tetragonal Hf2PbSrO6 (space group P4/mmm, No. 123) by WC (remark: doubtful: it includes the strain energy of another functional's geometry) → enthalpy of formation -3.01 eV atom⁻¹
tetragonal Al2CuCo (space group P4/mmm, No. 123) by MACE-MPA-0 (machine-learned potential) → enthalpy of formation -0.42 eV atom⁻¹
orthorhombic ZrMg14Li (space group Amm2, No. 38) by r²SCAN → enthalpy of formation 0.03 eV atom⁻¹
trigonal Sn2CuAu (space group P3m1, No. 156) by LDA → enthalpy of formation -0.17 eV atom⁻¹
rhombohedral Ti2NiCoCa6O12 (space group R32, No. 155) by LDA (remark: doubtful: it includes the strain energy of another functional's geometry) → enthalpy of formation -2.97 eV atom⁻¹
rhombohedral Ir3Zr2Li3B (space group R3m, No. 160) by GGA-PBEsol → enthalpy of formation -0.38 eV atom⁻¹
cubic Ba3SiO (space group Pm-3m, No. 221) by GGA-PBEsol → enthalpy of formation -1.20 eV atom⁻¹
orthorhombic SnZrSr2O6 (space group Amm2, No. 38) by SevenNet-0+D3(BJ) (machine-learned potential) → enthalpy of formation -2.84 eV atom⁻¹
tetragonal ordered Sn0.5Ge0.5Se2 (space group I-4, No. 82) by RPBE (remark: doubtful: it includes the strain energy of another functional's geometry) → enthalpy of formation -0.25 eV atom⁻¹
rhombohedral Mo3Zr3Si2 (space group R32, No. 155) by revTPSS (remark: doubtful: it includes the strain energy of another functional's geometry) → enthalpy of formation -0.35 eV atom⁻¹
tetragonal Ni2Co3Si10 (space group I4/mmm, No. 139) by GGA-PBEsol → enthalpy of formation -0.57 eV atom⁻¹
hexagonal InGaBAs3 (space group P63mc, No. 186) by LDA (remark: doubtful: it includes the strain energy of another functional's geometry) → enthalpy of formation 0.24 eV atom⁻¹
tetragonal MoTaC2 (space group P4/mmm, No. 123) by GGA-PBEsol → enthalpy of formation -0.29 eV atom⁻¹
monoclinic Ga2YN3 (space group Cm, No. 8) by GGA-PBE (remark: doubtful: it includes the strain energy of another functional's geometry) → enthalpy of formation -0.66 eV atom⁻¹
monoclinic PtTaTe4 (space group P2/m, No. 10) by rev-vdW-DF2 (remark: doubtful: it includes the strain energy of another functional's geometry) → enthalpy of formation -0.16 eV atom⁻¹
orthorhombic Zr2TiO6 (space group Immm, No. 71) by r²SCAN → enthalpy of formation -3.44 eV atom⁻¹